{"compound": "HfO2(-111) (monoclinic, hydroxylated, 2.3 terminal OH nm⁻² + 2.3 bridging OH nm⁻²)", "system": "surface Hf atom (bonded to 6 O, and to Cl of the adsorbate; 1.5 Å below the adsorbate-free surface's top heavy atom; one of 2 alike) beside intact adsorbed Si2Cl6, coverage 0.76 per nm²", "method": "HSE06 ΔSCF on r²SCAN+rVV10 geometries", "remark": "its lab check passed, but had no case like this; partly dissociated, with a bond stretched by over 18%; its calibration, in a metal, may not carry over; at best metastable, as a reacted form is lower; less sure for a transition metal in a compound", "Hf 4f7/2 binding energy (referenced to the vacuum level of the adsorbate-free surface, calibrated to one measured line) [eV]": 21.56}